{"compound": "clean monoclinic ZrO2(-111) slab", "system": "surface O atom (bonded to 3 Zr, and to Hf of the adsorbate; 0.3 Å below the adsorbate-free surface's top heavy atom) beside the adsorbed product of the step HfCl3* → HfCl2* + Cl* (earlier: HfCl4 dissociates at its bond to Cl), at a coverage of 0.75/nm²", "method": "r²SCAN+rVV10", "remark": "the product may have lower forms", "minimum bond distance r_min(O–Zr) [Å]": 2.16, "longest O–Zr bond length [Å]": 2.70, "length of the O-Hf bond to the adsorbed species [Å]": 2.04}